First-principles data

## aqueous cleavage of the Si-Sb bond of SiF3-SbH2 (a cluster model of antimony-doped silicon) by HF, microsolvated by 3 extra waters, 1 mol/L etchant, associative route
ωB97M-V/SMD//B3LYP-D4 results
remark: this method missed its lab check
ΔE_el(separated reactants → reactant complex): -19.1 kJ mol⁻¹
electronic energy change from the isolated reactants to the first TS (silicon–fluorine bond formation and hydrogen transfer): -12.0 kJ mol⁻¹
electronic energy ΔE of the first intermediate (an adduct) with the separated reactants as zero: -47.7 kJ mol⁻¹
E_elec of the Si–O bond-forming transition state TS2 relative to the sum of the isolated reactant energies: -10.9 kJ mol⁻¹
electronic energy of the second intermediate (adduct) relative to the isolated reactants: -25.9 kJ mol⁻¹
TS3 ΔE_el vs. isolated reactants (Si-Sb breaking, 2 H transfers): 12.5 kJ mol⁻¹

## bare α-Al2O3(1-102), etch step CF3I(g) → CF3 (on 1 Al and 1 O) + I (on 2 Al) (CF3I breaking its C-I bond), 1.22 nm² cell
HSE06-D3(BJ)//r2SCAN+rVV10 results
remark: not checked against measurements
binding energy of the reactant to the surface (negative if bound): -0.79 eV
ΔE (separated reactants → product): -2.09 eV